{"formula": "aqueous species Cd(C2H3O2)(H2O)6⁺", "case": "pentagonal bipyramidal, singlet, ligand bound by 1 carboxyl O; ligand, in any protonation state: acetate", "xc": "B3LYP-D4/C-PCM with no outer waters", "Cd–O_carboxyl bond distance [Å]": 2.249, "shortest Cd–OH2 bond length [Å]": 2.331, "maximum Cd–O distance to coordinated water [Å]": 2.540}